Calculated properties

- amorphous Hf2Si2O5N2 network, reaction Si-N + HCl → Si-Cl + H-N of one molecule with one Si-N bond, at one 1.78 Å bond picked for a low product and as typical, with the attacked Si bonded to 3 O and 1 N, and the leaving N to 3 Si at angles of 116° and 120° to the bond, in the product: r2SCAN+rVV10 (remark: a learned potential made the glass; the molecule falls apart with no barrier) Bader charge on the attacked Si atom 3.19 e, net atomic charge of the leaving N from Bader analysis -2.02 e, QTAIM charge of the molecule's Cl atom -0.78 e, net atomic charge of the transferred H from Bader analysis 0.49 e
- Si40O40N18C10H14 model of amorphous SiOCN with 11 at.% hydrogen, reaction Si-N + H2S → Si-SH + H-N of one molecule with one Si-N bond, at one 1.72 Å bond picked for a low transition state, with the attacked Si bonded to 1 O and 3 N, and the leaving N to 1 H and 2 Si at angles of 116° and 116° to the bond, with the molecule beside it, before it reacts: r2SCAN+rVV10 (remark: the glass is a bond-switching model) Bader charge on the attacked Si atom 3.14 e, net atomic charge of the leaving N from Bader analysis -1.97 e, QTAIM charge of the molecule's S atom 0.01 e, net atomic charge of the transferred H from Bader analysis -0.01 e